Computed values

We ran PBEsol+DMFT on the Y-Ni-Pb compound YNi2Pb (P63/mmc, no. 194) and found that its calculated E_g is 0.00 eV.
We ran MACE-MPA-0 (machine-learned potential) on LaPtInO6 (lanthanum platinum indium oxide) (P312, no. 149) and found that its elastic constant C44 is 37.30 GPa, its Poisson's ratio (Voigt–Reuss–Hill average) is 0.359, its polycrystalline longitudinal sound velocity is 4.612 km s⁻¹, its isotropic aggregate V_S is 2.161 km s⁻¹ and its Debye temperature (elastic) is 295.5 K.
When ordered In0.75Al0.125Ga0.125Sb (Amm2, no. 38) is calculated with DFT-r2SCAN, the E_form is -0.24 eV per atom.
When TiNb3CrN5 (titanium niobium chromium nitride) (Imm2, no. 44) is calculated with SevenNet-l3i5 (machine-learned potential), the lowest zone-centre optic mode frequency (negative when imaginary) is -92.60 cm⁻¹.